IrBeB3 (Pmn21), (120) surface by DFT-PBEsol → surface energy 2.39 J/m²